{"compound": "PdGaAl", "space_group": "I4mm", "method": "DFT (r2SCAN)", "interband ε2 (0.5 eV)": 7.3, "interband ε2 (0.75 eV)": 6.4, "interband ε2 (1 eV)": 12, "interband ε2 (1.25 eV)": 26, "interband ε2 (1.5 eV)": 23, "interband ε2 (2 eV)": 18}
{"compound": "Sr₃Rh₄Ge₄", "space_group": "Immm", "method": "DFT (r2SCAN)", "interband ε2 (3 eV)": 8.7, "interband ε2 (5 eV)": 3.9}
{"compound": "Sc₆Rh₅Cu", "space_group": "Immm", "method": "DFT (r2SCAN)", "interband ε2 (3 eV)": 6.8, "interband ε2 (5 eV)": 13}
{"compound": "LuAgSn", "space_group": "P6₃mc", "method": "DFT (r2SCAN)", "interband ε2 (3 eV)": 14, "interband ε2 (5 eV)": 7.4}
{"compound": "Sr₂MgPd₂", "space_group": "Fdd2", "method": "DFT (r2SCAN)", "interband ε2 (3 eV)": 6.5, "interband ε2 (5 eV)": 3.3}
{"compound": "La₃Cu₂Si₄", "space_group": "C2/m", "method": "DFT (r2SCAN)", "interband ε2 (0.5 eV)": 56, "interband ε2 (0.75 eV)": 35, "interband ε2 (1 eV)": 28, "interband ε2 (1.25 eV)": 22, "interband ε2 (1.5 eV)": 22, "interband ε2 (2 eV)": 18}
{"compound": "Zr₂Zn₂In", "space_group": "P4/mbm", "method": "DFT (r2SCAN)", "interband ε2 (3 eV)": 15, "interband ε2 (5 eV)": 9.3}
{"compound": "CaLa₃S₄", "space_group": "Cmmm", "method": "DFT (r2SCAN)", "interband ε2 (0.5 eV)": 55, "interband ε2 (0.75 eV)": 12, "interband ε2 (1 eV)": 3.8, "interband ε2 (1.25 eV)": 2.1, "interband ε2 (1.5 eV)": 1.5, "interband ε2 (2 eV)": 1.8}